{"compound": "BaC₂O₅", "space_group": "C2/c", "method": "HSE06 hybrid DFT", "computed smallest direct band-gap energy Eg,dir [eV]": 6.81}